First-principles data

[GW (G₀W₀@LDA)] NaCl-type barium selenide, at 2 GPa: calculated Eg (direct) = 2.945 eV [observed: BaSe (NaCl structure, Fm-3m) at ambient pressure: smallest direct gap 3.66 eV (2 K, at X)]